Simulation summary

HSE06 run on Ge-I, complex of substitutional P and O in an interstitial position (remark: shallow levels aren't counted) finished: q (only stable state) = 1 e